[optB88-vdW//rev-vdW-DF2] splitting of surface-bound HfNF into surface-bound HfF and one nitrogen adatom on the hafnium/nitrogen-terminated (100) face of HfN (remark: this method puts whole depositions too far uphill; the program warned about an electronic state): ΔE of reaction with adsorbates at infinite separation = 2.86 eV
[LDA] nickel-doped Hf0.5Zr0.5O2 in the polar Pca2_1 phase, Ni on 9.38% of cation sites with compensating V_O on 4.69% of O sites, 0 GPa, one Zr15Hf14Ni3O61 quasirandom supercell, spatially uniform +P to −P switching, tetragonal pathway (remark: not checked against measurements): ΔEsw (switching barrier) = 32.7 meV per formula unit, reaction energy of polarization switching, E_final − E_initial, without dopant rearrangement = 23.0 meV per formula unit
[r²SCAN] amorphous In-Ga-Zn oxide (In:Ga:Zn = 1:4:1), O atom (bonded to 3 Ga; 3.79 Å from the defect) (the highest in shift of 3 such) at interstitial H (charge -1; as a hydroxyl; nearest metals Ga at 2.4 Å, In at 2.4 Å, Ga at 2.6 Å, Ga at 2.7 Å and Ga at 3.3 Å) (remark: not checked against measurements; a learned potential made the glass; metals trap two of the electrons, and in HSE06 such forms are almost never as stable as charge +1; includes a lasting rearrangement of the glass; without the cell's charged background, about 0.2 eV higher per unit of positive charge; with the core hole its sign may differ): initial-state O 1s binding energy relative to the average for oxygen in the defect-free film = 0.35 eV, defect-induced initial-state shift in the O 1s binding energy of the same atom = 0.20 eV
[RPBE-D3//r²SCAN+rVV10] SiH3 adsorbate on non-crystalline Al2O3 with an areal density of 7.2 OH groups per nm², molecular adsorption, coverage 0.90 nm⁻² (remark: not checked against measurements; one small patch, and a learned potential made the glass; the surface is metastable, as it has a lower form): E_slab+ads − E_slab − E_ads,free = -0.35 eV
[r²SCAN+rVV10] MoF6 adsorbate on a clean Cu2O(111) substrate, molecular adsorption, coverage 0.81 nm⁻² (remark: partly dissociated, with a bond stretched by over 18%; the gap nearly closes, so it's sensitive to the cell and method; distant slab atoms move, so it may depend on the cell's size; the surface is metastable, as it has a lower form): shortest adsorbate–surface Mo–O distance = 1.96 Å, shortest adsorbate–surface F–Cu distance = 1.85 Å, largest Mo-F bond length change upon adsorption = 0.425 Å
[LAK on r²SCAN geometries] amorphous indium gallium zinc oxide with an atomic ratio of In:Ga:Zn = 10:1:1, In atom (bonded to 5 O; 3.51 Å from the defect) at an O vacancy holding one H (charge -1; as H on metal; the missing O was bonded to 3 In; nearest metals Ga at 1.6 Å, In at 2.1 Å, In at 2.1 Å, In at 2.2 Å and In at 3.9 Å) (remark: such values missed their lab check, which had only other elements; a learned potential made the glass; it may ionize in a larger cell; metals trap two of the electrons, and in HSE06 such forms are almost never as stable as charge +1): C_Q (e²qQ/h) of ¹¹⁵In = 184 MHz
[rev-vdW-DF2] adlayer of acac on Si-terminated IrSi(011) (axes b < a < c), 1.57 nm² cell, acac: acetylacetonate (remark: not checked against measurements): ΔEf per adsorbate at θ = 0.6 nm⁻² (ref. CH4(g), H2O(g), H2(g)) = 3.46 eV, ΔEf per adsorbate at θ = 1.3 nm⁻² (ref. CH4(g), H2O(g), H2(g)) = 3.43 eV, ΔEf per adsorbate at θ = 1.9 nm⁻² (ref. CH4(g), H2O(g), H2(g)) = 3.48 eV, ΔEf per adsorbate at θ = 2.5 nm⁻² (ref. CH4(g), H2O(g), H2(g)) = 3.55 eV, ΔEf per adsorbate at θ = 3.2 nm⁻² (ref. CH4(g), H2O(g), H2(g)) = 3.99 eV, ΔEf per adsorbate at θ = 5.1 nm⁻² (ref. CH4(g), H2O(g), H2(g)) = 4.74 eV
[ωB97M-V//ωB97X-D3(BJ)] the gas-phase ligand exchange TiI4 + SiH2Cl2 → TiHI3 + SiHCl2I: ratio of the Eckart tunneling-corrected to the uncorrected rate constant for the highest TS at 100 °C = 1, ratio of the Eckart tunneling-corrected to the uncorrected rate constant for the highest TS at 200 °C = 1, ratio of the Eckart tunneling-corrected to the uncorrected rate constant for the highest TS at 300 °C = 1, ratio of the Eckart tunneling-corrected to the uncorrected rate constant for the highest TS at 400 °C = 1
[RPBE-D3//r²SCAN+rVV10] SiH3(NEt2) adsorbed on β-Si3N4(0001) with 6.0 NH2 and 6.0 NH per nm², molecular adsorption, coverage 0.67 nm⁻² (remark: not checked against measurements): E_slab+ads − E_slab − E_ads,free = -0.54 eV
[RPBE//rev-vdW-DF2] CCO_ads on molybdenum (110) (remark: the same calculation in rev-vdW-DF2 missed its lab check): formation energy w.r.t. CH4(g) + H2O(g) + H2(g) = 2.77 eV
[ωB97M-V/SMD//B3LYP-D4] aqueous cleavage of the As-O bond of As(OH)2-OAs(OH)2 (a cluster model of the native oxide of a III-V compound of As) by water, pure water, 3 explicit water molecules added, via the associative pathway (remark: this method missed its lab check): electronic energy ΔE of the prereaction complex referenced to the free reactants = -38.9 kJ/mol, electronic energy of the As–O bond-forming first transition state with respect to the separated reactants = 40.1 kJ/mol, E_elec rel. to isolated reactants (INT, adduct) = 39.4 kJ/mol, electronic energy ΔE of the product complex referenced to the free reactants = -39.1 kJ/mol
[LAK on r²SCAN geometries] amorphous indium gallium zinc oxide with an atomic ratio of In:Ga:Zn = 1:3:6, O atom (neighbours Ga at 1.82 Å (which has 4 O), Ga at 1.83 Å (4 O), Zn at 2.17 Å (5 O); 2.45 Å from the defect) at interstitial H (charge -1; as H on metal; nearest metals Ga at 1.6 Å, Zn at 1.9 Å, Zn at 2.6 Å, Ga at 2.7 Å and Ga at 3.1 Å) (remark: such values missed their lab check; a learned potential made the glass; usually not the lowest form at this charge): C_Q(¹⁷O) = 5.21 MHz, quadrupolar asymmetry = 0.84